Calculated properties

reduced-density amorphous InGaZnO4 (ρ = 5.53 g cm⁻³), O atom (neighbours In at 2.04 Å (which has 5 O), In at 2.10 Å (5 O), In at 2.11 Å (6 O)), defect-free, quenched sample 2, 1 eV broadening, energy scale calibrated to ZnO's measured peak
functional: LAK with a full core hole on r2SCAN geometries
remark: not checked against measurements; a learned potential made the glass
oxygen K-edge photoabsorption cross section at peak 1 of 3: 1.32 Mb
O K-edge XAS peak cross-section (peak 2 of 3): 0.54 Mb
O K-edge XAS peak height (absolute cross section, 3rd of 3 peaks): 0.61 Mb

amorphous In-Ga-O with In:Ga = 3:1, O atom (neighbours Ga at 1.80 Å (which has 4 O), In at 2.16 Å (6 O), In at 2.18 Å (5 O); 2.98 Å from the defect) at an O vacancy (charge +2; the missing O was bonded to 2 In and 1 Ga; nearest metals In at 2.5 Å, In at 2.6 Å, Ga at 2.9 Å, Ga at 3.1 Å and In at 3.5 Å), 1 eV broadening, energy scale calibrated to ZnO's measured peak
functional: r2SCAN with half a core hole
remark: not checked against measurements; a learned potential made the glass
oxygen K-edge photoabsorption cross section at peak 1 of 4: 0.97 Mb
O K-edge XAS peak cross-section (peak 2 of 4): 0.82 Mb
O K-edge XAS peak height (absolute cross section, 3rd of 4 peaks): 0.91 Mb
O K-edge absorption cross section at the 4th of 4 peaks: 0.93 Mb

amorphous mixed oxide of indium, gallium and zinc in the atomic proportions 5:1:3, O atom (neighbours In at 2.12 Å (which has 6 O), In at 2.15 Å (5 O), In at 2.27 Å (6 O), In at 2.29 Å (6 O)), defect-free, quenched sample 4, 1 eV broadening, energy scale calibrated to ZnO's measured peak
functional: r2SCAN with a full core hole
remark: not checked against measurements; a learned potential made the glass
oxygen K-edge photoabsorption cross section at peak 1 of 2: 1.13 Mb
O K-edge XAS peak cross-section (peak 2 of 2): 0.79 Mb

amorphous mixed oxide of indium, gallium and zinc in the atomic proportions 1:1:2, O atom (neighbours Zn at 1.92 Å (which has 4 O), Zn at 1.97 Å (6 O), In at 2.12 Å (5 O), Ga at 2.17 Å (6 O); 2.95 Å from the defect) at an O vacancy (charge 0; the missing O was bonded to 1 In, 1 Ga and 2 Zn; nearest metals Zn at 1.8 Å, Ga at 2.1 Å, In at 2.5 Å, Zn at 2.6 Å and Zn at 2.9 Å), 1 eV broadening, energy scale calibrated to ZnO's measured peak
functional: r2SCAN with a full core hole
remark: not checked against measurements; a learned potential made the glass
oxygen K-edge photoabsorption cross section at peak 1 of 3: 1.15 Mb
O K-edge XAS peak cross-section (peak 2 of 3): 0.78 Mb
O K-edge XAS peak height (absolute cross section, 3rd of 3 peaks): 0.46 Mb

amorphous mixed oxide of indium, gallium and zinc in the atomic proportions 3:1:1, O atom (neighbours Ga at 1.87 Å (which has 4 O), Ga at 1.91 Å (4 O), In at 2.22 Å (6 O), In at 2.46 Å (6 O); 2.22 Å from the defect) at an O vacancy (charge +2; the missing O was bonded to 1 In and 2 Ga; nearest metals Ga at 2.0 Å, In at 2.1 Å, Ga at 2.3 Å, Zn at 2.7 Å and In at 3.4 Å), 1 eV broadening, energy scale calibrated to ZnO's measured peak
functional: LAK with a full core hole on r2SCAN geometries
remark: not checked against measurements; a learned potential made the glass
oxygen K-edge photoabsorption cross section at peak 1 of 2: 1.44 Mb
O K-edge XAS peak cross-section (peak 2 of 2): 0.88 Mb